{"formula": "the reaction Mo(CO)(NO)* → Mo(NO)* + CO* on Mo(111)", "xc": "harmonic transition-state theory on RPBE//rev-vdW-DF2", "200 °C forward rate constant, log10(k/s⁻¹)": 6.8, "300 °C forward rate constant, log10(k/s⁻¹)": 7.8, "400 °C forward rate constant, log10(k/s⁻¹)": 8.6, "log10 of the reverse rate constant in s⁻¹ at 300 °C, per site at unit coverages": 8.9}
{"formula": "CH2CHCHCHO + O → CH2CHCHCO + OH reaction with all species adsorbed on Rh(111)", "xc": "harmonic transition-state theory on rev-vdW-DF2", "remark": "this method missed its lab check on barriers", "log₁₀(k_1/s⁻¹), forward step, per site with θ = 1 for each adsorbed reactant, T = 200 °C": 0.6, "log₁₀(k_1/s⁻¹), forward step, per site with θ = 1 for each adsorbed reactant, T = 300 °C": 2.8, "log₁₀(k_1/s⁻¹), forward step, per site with θ = 1 for each adsorbed reactant, T = 400 °C": 4.3, "log10 of the reverse rate constant in s⁻¹ at 300 °C, per site at unit coverages": 2.2}
{"formula": "the reaction Ru(dmbd)(CO)3* + O* → Ru(dmbd)(CO)2* + CO2* on Ru(0001) precovered with 5.0 O per nm²", "case": "1.59 nm² cell, dmbd: 2,3-dimethylbutadiene", "xc": "harmonic transition-state theory on rev-vdW-DF2", "remark": "this method missed its lab check on clean surfaces' barriers; only an estimate, as no saddle converged; may be too fast, as any rise to the separated fragments isn't counted", "log₁₀(k_1/s⁻¹), forward step, per site with θ = 1 for each adsorbed reactant, T = 200 °C": -6.3, "log₁₀(k_1/s⁻¹), forward step, per site with θ = 1 for each adsorbed reactant, T = 300 °C": -2.8, "log₁₀(k_1/s⁻¹), forward step, per site with θ = 1 for each adsorbed reactant, T = 400 °C": -0.2}